Calculated properties

An In atom (bonded to 7 O at 2.17 to 2.59 Å) in amorphous oxide with a metal composition of In:Ga:Zn = 1:2:1 (defect-free, quenched sample 7) was studied in LAK on r2SCAN geometries (remark: such values missed their lab check, which had only other elements; a learned potential made the glass), where its ¹¹⁵In NQCC (C_Q) equals 149 MHz.

Within LAK on r2SCAN geometries, an In atom (bonded to 6 O; 3.85 Å from the defect) (the lower in coupling of 2 such) at an O vacancy (charge +2; the missing O was bonded to 2 In and 1 Zn; nearest metals Zn at 1.7 Å, In at 2.5 Å, In at 2.6 Å, In at 3.4 Å and In at 3.5 Å) in amorphous oxide with a metal composition of In:Ga:Zn = 10:1:1 (remark: such values missed their lab check, which had only other elements; a learned potential made the glass; the sign means little, as η is near 1) is found to have a ¹¹⁵In NQCC (C_Q) of 129 MHz.